Computed values

Q: What does harmonic transition-state theory on optB88-vdW//rev-vdW-DF2 give for the reaction Ti(CH3CH(CH2)CH3)(N(CH3)2)2Cl* → Ti(N(CH3)2)2Cl* + CH3CH(CH2)CH3* on Al-terminated γ-TiAl(110) (remark: the same calculation in rev-vdW-DF2 missed its lab check on barriers; the program warned about an electronic state)?
A: The log10 of the forward rate constant in s⁻¹ (200 °C) is 8.7, the log10 of the forward rate constant in s⁻¹ (300 °C) is 9.6, the log10 of the forward rate constant in s⁻¹ (400 °C) is 10.2 and the log10 of the backward rate constant in s⁻¹ (300 °C, per site at unit coverages) is 4.2.

Q: What does harmonic transition-state theory on RPBE//rev-vdW-DF2 give for the formation of Mo(NH2)Cl2* and Cl* from Mo(NH2)Cl3* on the Mo/N-terminated β-Mo2N(001) slab?
A: The log10 of the forward rate constant in s⁻¹ (200 °C) is 7.3, the log10 of the forward rate constant in s⁻¹ (300 °C) is 8.3, the log10 of the forward rate constant in s⁻¹ (400 °C) is 9.0 and the log10 of the backward rate constant in s⁻¹ (300 °C, per site at unit coverages) is 9.1.